Simulation summary

compound & system & method & remark & shortest N(adsorbate)-Si(surface) bond length [Å] & largest change in C-N bond length on adsorption [Å] & largest change in C-H bond length on adsorption [Å] \\
\hline
HNMe2 adsorbed on bare β-Si3N4(10-10) & molecularly adsorbed at 0.76 per nm² & r2SCAN+rVV10 & a bond of the surface opens & 1.88 & 0.047 & -0.014 \\